Calculated properties

| formula | system | functional | remark | result |
|---|---|---|---|---|
| the aqueous cleavage of the Si-N bond of Si(NH2)3-NHSiH3 (a cluster model of silicon nitride) by NH2OH (by its O) | 3 further explicit waters, etchant at 1 mol/L, associative path | r²SCAN-D4/SMD//B3LYP-D4 | this method missed its lab check; in ωB97M-V/SMD it lies below a neighboring minimum, so is no barrier from that side | G(TS2) − G(separated reactants) for H transfer at 25 °C 34.4 kJ mol⁻¹ |
| ZrO2:Gd (Pca2₁, 6.25% cation-site substitution, 1.56% of O sites vacant for charge balance) | single-domain (111) epitaxial film at -1% in-plane biaxial strain, single Zr30Gd2O63 SQS, 1 ∥ long axis, 3 ∥ polarization defined relative to the fluorite phase | r²SCAN+rVV10 | not checked against measurements | elastic stiffness C11 367 GPa; elastic stiffness C22 386 GPa; elastic stiffness C33 390 GPa; elastic stiffness C23 138 GPa; elastic stiffness C13 128 GPa; elastic stiffness C12 161 GPa |
| P at the Σ9 (114)[1-10] symmetric tilt grain boundary in fcc Ir | one solute atom per 1.25 nm² | r²SCAN | not checked against measurements; the parted cell's thin grains changed as it relaxed | E_seg^FS (substitutional site in bulk Ir → as-cleaved surface site, negative = bound) -3.18 eV |
| amorphous SiO2 with 4.1 OH per 100 Å² of surface | reaction O-H* + MoCl5 → O-MoCl4* + HCl at a full inhibitor layer of bis(dimethylamino)dimethylsilane (bound by SiMe2(NMe2)2 + H* → SiC4H12N* + C2H7N; 2.1 per nm²), in-plane cell area 1.45 nm² | HSE06-D3(BJ)//r²SCAN+rVV10 | not checked against measurements; its electronic state is in doubt; one patch of a glass that a learned potential made; the slab has a lower form | ΔE‡ relative to the separated reactants 0.37 eV; energy barrier with respect to the adsorbed state 1.30 eV; inhibitor-induced shift in transition-state energy (inhibited minus uninhibited surface, each at its best site) 0.87 eV; E(adsorbed products) − E(separated reactants) 0.29 eV |